Simulation summary

1. MgZnSn2O6 in R3, neutral Zn vacancy, 40-atom cell, from the pure elements: GGA-PBE defect formation energy 6.03 eV
2. ZrCuSi2 in P4/nmm, (100) surface, 7.4 Å film: GGA-PBEsol (remark: doubtful) D(E) averaged from about 0.2 eV below to about 0.2 eV above EF 0.553 states/eV per atom
3. Tl3VSe4 in I-43m, No. 217, arsenic atom occupying a selenium lattice site, 6.25% As doping: LDA net spin magnetisation per cell 0.981 μ_B, maximum atom-resolved spin moment 0.347 μ_B
4. ScInN2 in C2/m: GGA-PBEsol lowest zone-center optical phonon frequency (negative if imaginary) 124.3 cm-1